DFT results

formula, symmetry, functional, result
C7H7IN2O3, P-1, r²SCAN+rVV10, average Bader charge of C 0.26 e; average Bader charge of H 0.19 e; average Bader charge of O -0.75 e; average Bader charge of N -0.51 e; average Bader charge of I 0.15 e
VMo2Rh3, Cmmm, DFT-r2SCAN, average Bader charge of V 1.07 e; average Bader charge of Mo 0.64 e; average Bader charge of Rh -0.78 e